At the binary-encounter-Bethe (BEB) theory on Hartree-Fock orbitals with an ωB97M-V threshold level, gaseous Ga(MeCp)Me2 (name: dimethyl(methylcyclopentadienyl)gallium) (remark: this method missed its lab check) shows a total electron-impact ionization cross section at the peak of 22.5 Å².

According to r2SCAN on r2SCAN+rVV10 geometries, a surface Pt atom (bonded to 9 Pt, and to Si of the adsorbate; 0.1 Å above the adsorbate-free surface's top heavy atom; one of 2 alike) beside the adsorbed product of the step SiH2Cl* → SiH2* + Cl* (earlier: SiH2Cl2 dissociates at its bond to Cl) on clean Pt(111) surface (adsorbate coverage of 0.94 per nm²) (remark: the program warned about the relaxation's electronic state; the product may have lower forms) has a Pt Bader charge (ground state) of -0.48 e and a final-state partial charge on Pt from Bader analysis, including the charge of the core hole of -0.35 e.

According to HSE, Ru_Al in α-Al2O3 (space group R-3c) (charge +1, spin 1, about C1 symmetry, nucleus: Al with 6 O at 1.83 to 2.02 Å, 2.85 Å from the atom with the most spin) (remark: the isotropic part lacks core polarization) has a smallest-magnitude principal value of the ²⁷Al hyperfine tensor of 6.13 MHz, an intermediate-magnitude principal component of A(²⁷Al) of 6.28 MHz and an aluminum-27 A-tensor principal value with the largest magnitude of 9.11 MHz.

Measurements on CdS (P63mc) find a defect level below the conduction band of 32.5 meV (for Br, donor) and a defect level below the conduction band of 32.5 meV (for Br, donor, S site). According to HSE06 + a hydrogenic model with r2SCAN's band mass, Br on S's site in zinc-blende CdS (space group F-43m) (remark: this method missed its lab check) has a trap level E_t − E_v (+/0) of 2.08 eV and a trap depth E_c − E_t (+/0) of 0.03 eV.

According to HSE06 on r2SCAN geometries, a Zn atom (bonded to 3 O; to 4 O without the defect; 1.89 Å from the defect) at an O vacancy (charge 0; the missing O was bonded to 1 Ga and 3 Zn; nearest metals Zn at 1.6 Å, Zn at 1.6 Å, Zn at 1.9 Å, Ga at 2.2 Å and Ga at 3.2 Å) in Ga-Zn-O in the amorphous phase (Ga:Zn at. ratio 1:1) (remark: such values missed their lab check; a learned potential made the glass) has a QCC C_Q for Zn-67 of 7.1 MHz.

According to GGA-PBEsol, the band of the rock of CH3 bonded to C (mixed with the C-C stretch of CH3 bonded to C; the highest in wavenumber of 3 such; one mode per cell) at the reacting site before the step O-SiH2(NHtBu)* + H2O → O-SiH2(OH)* + tBuNH2 (earlier: SiH2(NHtBu)2 binds at O-H and loses NHtBu as tBuNH2) on a-InGaZnO4 terminated by OH at an areal density of 6.9 nm⁻² (cell area 1.2 nm²) (remark: such values missed their lab check in r2SCAN+rVV10; one small patch, and a learned potential made the glass) has a harmonic wavenumber of 1181 1/cm.

According to r2SCAN ΔSCF on r2SCAN+rVV10 geometries, a C atom (bonded to 3 H and C; one of 2 alike) of intact adsorbed AlMe2(OiPr) on clean W(110) surface (adsorbate coverage of 0.88 per nm²) (remark: not checked against measurements; at best metastable, as a reacted form is lower) has a core-level C 1s binding-energy shift (relative to C bonded to 3 H and C in gaseous AlMe2(OiPr), after adding the adsorbate-free surface's work function) of -0.61 eV, an initial-state part of the C 1s shift (relative to C bonded to 3 H and C in gaseous AlMe2(OiPr), after adding the adsorbate-free surface's work function) of 1.27 eV and a final-state (screening) part of the C 1s shift (relative to C bonded to 3 H and C in gaseous AlMe2(OiPr), after adding the adsorbate-free surface's work function) of -1.88 eV.

At the ωB97M-V/SMD//B3LYP-D4 with no outer waters level, [Y(H3SiO4)(H2O)7]²⁺ + H3SiO4⁻ = [Y(H3SiO4)2(H2O)6]⁺ + H2O (aqueous) (ligand, in any protonation state: silicate) (remark: this method missed its lab check; the method's mean absolute error on like measurements is 9.3 log units) shows a log10 of the association constant at 25 °C of 9.7 and a standard reaction Gibbs energy at 25 °C of -55.6 kJ/mol.

At the DD-PBE0 on HSE06 geometries level, Cu_Y in bixbyite Y2O3 (charge -1, spin 1/2, on the Y site with 6 O at a mean 2.28 Å, about C1 symmetry, nucleus: Y with 6 O at 2.24 to 2.37 Å, 3.33 Å from the atom with the most spin) (remark: hardly checked against measurements for such a metal; the isotropic part lacks core polarization) shows an isotropic hyperfine constant a of yttrium-89 of 1.05 MHz and a ⁸⁹Y dipolar hyperfine coupling constant T (A∥ = A_iso + 2T) of -0.16 MHz.

According to HSE06 ΔSCF on r2SCAN geometries, the Al_C-S_C associate in diamond (C) (charge +1, atom: S with 3 C at 1.70 Å and 1 Al at 2.06 Å, part of the defect) (remark: such values missed their lab check, which had only other elements; one k-point can split like atoms by about 0.3 eV) has a ΔE_B(S 2p) relative to S_C (q = +2) of -2.92 eV.

According to binary-encounter-Bethe (BEB) theory on G0W0 levels//ωB97X-D3(BJ), gaseous IrCp(NMe3) (name: (cyclopentadienyl)(trimethylamine)iridium) (remark: not checked against measurements) has a σ_ion (total, electron impact, 50 eV) of 34.5 Å², a σ_ion (total, electron impact, 70 eV) of 35.5 Å², a σ_ion (total, electron impact, 100 eV) of 33.9 Å², a σ_ion (total, electron impact, 200 eV) of 26.4 Å², a σ_ion (total, electron impact, 500 eV) of 15.3 Å² and a σ_ion (total, electron impact, 1000 eV) of 9.21 Å².

According to r²SCAN, Ge_i in amorphous Ru72B28 (atom relaxed after insertion at the largest voids, unweighted mean over sites) (remark: not checked against measurements; a learned potential made the glass; some hops end in hardly any well) has a dissolution energy at the saddle point of the lowest-barrier hop, relative to bulk Ge of 2.08 eV.

According to optB86b-vdW on r2SCAN geometries, Ag impurity in Mo3Al (space group Pm-3n) (Δμ_i ≤ 0 and vacancy E_f ≥ 0 as the only bounds on the rich limits, no limits from other compounds) (remark: the same calculation in r2SCAN missed its lab check; this route is in doubt) has an equilibrium activation energy for diffusion by the Mo vacancy mechanism, relative to its most stable site (Mo-rich limit) of 6.35 eV and an equilibrium activation energy for diffusion by the Mo vacancy mechanism, relative to its most stable site (Al-rich limit) of 5.12 eV.

According to RPBE on rescaled PBEsol geometries, the step running along the [001] direction on the (110) facet of Rh (space group Fm-3m) (vicinal model: unreconstructed (430), single-height steps, terrace width = 9.3 Å) (remark: rough, as it depends on the slab's thickness; such dipoles came out smaller than the few measured ones) has a step dipole moment per repeat unit (positive when it reduces the work function) of 0.015 D.

According to HSE, the Cu_Zn-N_O associate in wurtzite ZnO (charge -1, spin 1/2, about C3v symmetry, nucleus: Cu with 1 N at 1.87 Å and 3 O at 2.04 Å, part of the defect and with the most spin) (remark: transition-metal guests' couplings missed their lab check; much of the isotropic part may be the PAW potential's error; the orbital term is left out, and may be large) has a ⁶³Cu isotropic hyperfine constant of 6.02 MHz.

According to HSE06-D3(BJ)//r2SCAN+rVV10, the etch step (*O)2(*S)SiF + H(g) → (*O)2SiHF + *S• (H• breaking the Si-S back bond, from the Si side; S in place of one of the site's O neighbours) on (101)-oriented α-cristobalite SiO2 with 4.9 single surface silanol groups per square nanometer (1.63 nm² surface cell) (remark: this method missed its lab check on barriers; a lower path may exist; semilocal DFT tends to lower or remove radicals' barriers) has an activation barrier relative to the adsorbed reactants of 0.45 eV, a transition-state energy minus the sum of the isolated reactant energies of 0.42 eV, a backward activation energy E_a,b of 0.13 eV and an overall activation barrier ΔE‡ (largest uphill difference between any state and a subsequent one) of 0.45 eV.